barium molybdate (BaMoO4) (#11), (001) surface, 22.4 Å film
functional: GGA-PBEsol
electron affinity χ: 1.67 eV

ordered AgAlS0.5Se1.5 (#5), (100) surface, 5.4 Å film
functional: rVV10
remark: doubtful: the result may owe much to the strain of another method's geometry
electron affinity χ: 4.53 eV

MoAlN2 (#156), (11-20) surface, 6.0 Å film
functional: GGA-PBEsol
electron affinity χ: 3.61 eV

RbSb2Se4 (#2), (110) surface, 10.6 Å film
functional: optPBE-vdW
electron affinity χ: 3.39 eV

SnZnO2 (#6), (010) surface, 15.3 Å film
functional: r²SCAN
electron affinity χ: 3.15 eV

PdTl2F6 (#225), (110) surface, 9.0 Å film
functional: GGA-PBEsol
electron affinity χ: 5.61 eV

ordered In0.4Ga0.6P0.2Sb0.8 (#160), (11-20) surface, 4.3 Å film
functional: r²SCAN
electron affinity χ: 3.75 eV

ordered Ga0.2Al0.8N (#82), (100) surface, 7.0 Å film
functional: DFT-LDA
electron affinity χ: 5.43 eV

SrScCuSSe2 (#63), (110) surface, 7.5 Å film
functional: r²SCAN
electron affinity χ: 3.26 eV

BiSbSeTe2 (Cm), sheet, 1 layer
functional: vdW-DF
electron affinity χ: 4.30 eV

InSbSe3, neutral antimony-on-indium antisite (SbIn) in a sheet, 35-atom cell
functional: r²SCAN
remark: doubtful
electron affinity χ: 4.39 eV

Cs2PdI2Cl4 (#139), (100) surface, 4.0 Å film
functional: r²SCAN
electron affinity χ: 5.07 eV

HgZn2S3 (#44), (100) surface, 3.9 Å film
functional: HSE
electron affinity χ: 3.40 eV

Na4GaI5 (#12), (100) surface, 13.1 Å film
functional: HSE
electron affinity χ: 1.96 eV

Cs2LiSb (#63), (010) surface, 17.5 Å film
functional: SG4
electron affinity χ: 1.66 eV

ordered Mg0.2Cd0.2Zn0.6Te, (010)-oriented film, about 9 Å thick (on the ordered crystal's own axes), with O for the outermost Te
functional: optPBE-vdW
electron affinity χ: 4.37 eV

Sr3As2 (Immm), (010) surface, 6.0 Å film
functional: r²SCAN+rVV10
electron affinity χ: 2.49 eV

LaPtI (#164), nanosheet, 2 layers
functional: LDA+SOC
electron affinity χ: 4.16 eV

SrAu2SiSe4 (#23), (100) surface, 13.1 Å film
functional: GGA-PBEsol
electron affinity χ: 3.74 eV

PdNiF6 (#148), (11-20) surface, 9.8 Å film
functional: r²SCAN+rVV10
electron affinity χ: 7.59 eV

YCuS2 (Pnma), (100) surface, 13.3 Å film
functional: GGA-PBEsol
electron affinity χ: 3.83 eV

AgTl2VCl6, (10-10)-oriented film, about 12 Å thick (on the ordered crystal's own axes), with I for the outermost Cl
functional: HSE
remark: doubtful
electron affinity χ: 4.31 eV

thallium chloride (TlCl) (#225), (001) surface, 12.7 Å film
functional: GGA-PBEsol
electron affinity χ: 2.65 eV

ordered Cs0.5Rb0.5CdP (#164), (11-20) surface, 8.8 Å film
functional: HISS
electron affinity χ: 2.09 eV